Computed values

When L12 MnPt3 is calculated with GGA-PBE, the density of states within about 0.2 eV of the Fermi energy is 0.818 states/eV per atom, the average Fermi velocity is 4.078 10⁵ m/s, the degree of spin polarisation around EF is 23.22 % and the maximum spin magnetic moment on a single atom is 3.811 Bohr magnetons. In experiments on it, the ordered moment is 3.64 μB (Cu3Au type, for Mn, ordered state).
We ran RPBE on an orthorhombic Ag2CuSn(100) slab [Pmmn] (4.7 Å thick layer) and found that its density of states within about 0.2 eV of the Fermi energy is 0.545 states/eV per atom.
When an orthorhombic PtGe2(001) slab [Pnnm] (4.4 Å thick layer) is calculated with GGA-PBEsol (remark: doubtful), the density of states within about 0.2 eV of the Fermi energy is 0.483 states/eV per atom.
We ran r²SCAN on LaTiAl4 [P6/mmm] and found that its density of states within about 0.2 eV of the Fermi energy is 0.574 states/eV per atom.
When the (001) surface of rock-salt YSb [Fm-3m] (12.4 Å film) is calculated with revPBE, the density of states within about 0.2 eV of the Fermi energy is 0.118 states/eV per atom.
When a (001) thin film of NiP2 (~14 Å thick, outermost P replaced by Se) is calculated with GGA-PBEsol, the density of states within about 0.2 eV of the Fermi energy is 0.345 states/eV per atom.
When SrFe2As2 [I4/mmm] is calculated with GGA-PBE (remark: doubtful), the density of states within about 0.2 eV of the Fermi energy is 0.655 states/eV per atom.
When a hcp Y(11-20) slab [P63/mmc] (5.4 Å thick layer) is calculated with GGA-PBE, the density of states within about 0.2 eV of the Fermi energy is 2.040 states/eV per atom.